Simulation summary

Q: What does PET-MAD-S 1.6 (machine-learned potential) give for ordered Ge0.25Si0.75 [P2/m] (biaxially strained by +2.4% in the (001) plane)?
A: The energy relative to the unstrained structure is 13.37 meV per atom and the average in-plane stress (tensile positive) is 4.169 GPa.

Q: What does SevenNet-l3i5 (machine-learned potential) give for Ag2CuSn [Pmm2] (+1% uniaxial strain along [010])?
A: The energy relative to the unstrained structure is 0.163 meV per atom and the uniaxial tensile stress (negative in compression) is 0.284 GPa.

Task: estimate the PET-MAD-S 1.6 (machine-learned potential) result for Ir2PtPdSi4 [Pm] (biaxially strained by -0.8% in the (001) plane).
Answer: energy relative to the unstrained structure 1.923 meV per atom and average in-plane stress (tensile positive) -2.663 GPa

Task: estimate the PBE result for BST50 (BaSrTi2O6) [Amm2] (+2.4% shear, axes [010] and [001]).
Answer: energy relative to the unstrained structure 0.278 meV per atom and shearing stress 0.367 GPa